optB86b-vdW on r²SCAN geometries run on zirconium diboride (ZrB2) [No. 191], vacancy-mediated migration of Ge, substitutional on the Zr site, paired with V_Zr (remark: not checked against measurements; may not be converged with the cell's size) finished: binding energy of the solute–vacancy pair (positive values mean binding) = 0.58 eV
PBEsol on r²SCAN geometries run on titanium (Ti) [No. 194], vacancy-mediated migration of Rh, substitutional on the Ti site, paired with V_Ti (remark: not checked against measurements) finished: binding energy of the solute–vacancy pair (positive values mean binding) = 0.20 eV